DFT results

crystal  symmetry  case  theory  remark  result
YCBr  -  N_C in a sheet, dopant: N, 12.5%  DFT-LDA  doubtful  workfunction 4.93 eV
Sn2ZrSr3O9  No. 65  -  GGA-PBEsol  doubtful  harmonic average of the effective mass of holes over crystal directions 1.118 m_e
SnSi5C6  No. 8  B_C (site 5 of 6), dopant: B, 8.33%  DFT-LDA  -  computed largest gap near EF 1.616 eV; computed occupied-unoccupied gap 0.000 eV
NbTi5  No. 191  Sc_Ti (14-fold site), 1/30 substitution  GGA-PBE  -  density of states within about 0.4 eV of the Fermi energy 1.310 states/eV per atom
HfZrTi2O8  P2  neutral O vacancy (site 1 of 4), 24-atom cell, from the pure elements  WC  doubtful: it includes the strain energy of another functional's geometry  formation enthalpy 5.97 eV
ordered In0.5Ga0.5Se  No. 160  free-standing 2D crystal, 1L nanosheet  TPSS  doubtful  ionization potential 6.11 eV
Na4H3F  P4/mmm  (110) surface, 4.7 Å film  PBEsol+D3(BJ)  -  EA 0.95 eV
ordered WSe1.5Te0.5  No. 12  free-standing 2D crystal, 1L nanosheet  GGA-PBE  doubtful  EA 3.28 eV
In2Al3As5  Cm  Se substituting for As (site 2 of 3), 1 in 15  GGA-PBEsol  doubtful  ΔE_sub 0.29 eV
monoclinic indium monoselenide  -  free-standing 2D crystal, 1L nanosheet  HSE06@PBE  -  ionization potential 5.83 eV
copper disulfide  No. 205  (001)-oriented surface, 11.6 Å thin film  r2SCAN+D4  -  workfunction 5.35 eV
SnCa  No. 63  (010)-oriented surface, 16.9 Å thin film  GGA-PBEsol  doubtful: it includes the strain energy of another functional's geometry  surface energy γ 0.45 J m-2
NiCoSi2  -  (110)-oriented film, t_film ≈ 9 Å, surface ∥ parent {110}_tet  GGA-PBEsol  -  workfunction 4.98 eV
ordered Sn0.25Si0.75C  No. 215  -  DFT-LDA  -  Vickers hardness HV from an empirical formula 22.98 GPa; polycrystalline longitudinal sound velocity 9.426 km s⁻¹; polycrystalline transverse sound velocity 5.771 km s⁻¹; Debye temperature derived from elastic moduli 842.7 K
ordered K1.5Na0.5SeO3  No. 147  -  SevenNet-l3i5 (machine-learned potential)  -  formation enthalpy -1.47 eV/atom
ordered Sn0.25Ge0.75  No. 122  -  GGA-PBEsol  -  formation enthalpy 0.14 eV/atom